{"compound": "amorphous InGaZnO4", "system": "In atom (with a share of the trapped electrons; neighbours O at 2.01, 2.17 and 2.22 Å; nearest metal In at 2.81 Å; 2.04 Å from the defect) at an O vacancy (charge 0; the missing O was bonded to 3 In and 1 Zn; nearest metals In at 1.5 Å, In at 2.0 Å, In at 2.4 Å, Zn at 2.5 Å and Zn at 3.1 Å)", "method": "r²SCAN ΔSCF", "remark": "not checked against measurements; a learned potential made the glass", "core-level In 3d binding-energy shift (relative to its element's mean in the defect-free film) [eV]": -0.47}